| Formula | System | Functional | Remark | Coverage-induced change in adsorption energy from the clean surface (positive if weaker) [eV] |
|---|---|---|---|---|
| C2H5 on Rh(111) with 1.3 hfac nm⁻² preadsorbed | 1.57 nm² cell, hfac: hexafluoroacetylacetonate | RPBE//rev-vdW-DF2 | the same calculation in rev-vdW-DF2 missed its lab check on clean surfaces; the clean surface's cell may differ in width | -0.04 |
| MoO2I2 adsorbed on Mo(321) with a precoverage of 7.2 CH3 nm⁻² | 1.11 nm² cell | r²SCAN+rVV10//rev-vdW-DF2 | the same calculation in rev-vdW-DF2 missed its lab check on clean surfaces; the layer rearranges into a higher form than its reference, and a lower one may exist; it may split as it lands; the search may have missed a lower arrangement of the layer | 3.60 |
| H2O(ads) on Ru(0001) at a preadsorbed TMM coverage of 2.9 nm⁻² | 1.02 nm² cell, tmm: trimethylenemethane | RPBE//rev-vdW-DF2 | the same calculation in rev-vdW-DF2 missed its lab check on clean surfaces; it binds differently on the clean surface | 0.18 |